DFT results

FeRhO6S in #2 / r2SCAN+U+rVV10 / magnetic moment: 0.00 μB per atom
Nb8C in P4/mmm / r²SCAN / magnetic moment: 0.00 μB per atom
Pt3BiO4 in #223 / r²SCAN / magnetic moment: 0.00 μB per atom
Ge2NbO6 in #12 / r²SCAN / magnetic moment: 0.00 μB per atom